Computed values

single C atom adsorbed on Al(110)
functional: transition-state theory on RPBE
remark: the same calculation in r2SCAN+rVV10 missed its lab check on barriers; the prefactor is assumed, and may be tenfold off
single-path hopping rate in the most favorable direction at 25 °C: 7100 s⁻¹
single-path hopping rate in the most favorable direction at 100 °C: 560000 s⁻¹
single-path hopping rate in the most favorable direction at 250 °C: 8.7e+07 s⁻¹
single-path hopping rate in the most favorable direction at 400 °C: 1.5e+09 s⁻¹